Calculated properties

CaCo2SiGa (I4mm) | DFT-PBEsol | single-crystal elastic constant C33 151.0 GPa | single-crystal elastic constant C44 64.78 GPa | Poisson's ratio νH in the Hill approximation 0.267 | aggregate compressional wave velocity VP 5.768 km s⁻¹ | S-wave velocity of the polycrystalline material 3.253 km s⁻¹ | θD from elastic constants 434.4 K
Rb3YCl6 (R-3) | DFT-PBEsol | single-crystal elastic constant C33 16.68 GPa | single-crystal elastic constant C44 5.24 GPa | Poisson's ratio νH in the Hill approximation 0.340 | aggregate compressional wave velocity VP 2.823 km s⁻¹ | S-wave velocity of the polycrystalline material 1.391 km s⁻¹ | θD from elastic constants 142.7 K
Ba2WO4 (I4/mmm) | DFT-PBEsol | single-crystal elastic constant C33 207.6 GPa | single-crystal elastic constant C44 41.05 GPa | Poisson's ratio νH in the Hill approximation 0.306 | aggregate compressional wave velocity VP 5.222 km s⁻¹ | S-wave velocity of the polycrystalline material 2.759 km s⁻¹ | θD from elastic constants 371.1 K
Ti2Mo3WC3 (P3m1) | DFT-PBEsol | single-crystal elastic constant C33 459.6 GPa | single-crystal elastic constant C44 99.65 GPa | Poisson's ratio νH in the Hill approximation 0.279 | aggregate compressional wave velocity VP 6.881 km s⁻¹ | S-wave velocity of the polycrystalline material 3.812 km s⁻¹ | θD from elastic constants 547.9 K